Simulation summary

1. NaY(PO4)F (C2/m): r2SCAN meta-GGA nearest neighbours (P–O) 1.53 Å, nearest neighbours (Y–F) 2.27 Å, nearest neighbours (Na–F) 2.42 Å
2. SrMoF7 (P21): r²SCAN+U nearest neighbours (Mo–F) 1.91 Å, nearest neighbours (Sr–F) 2.47 Å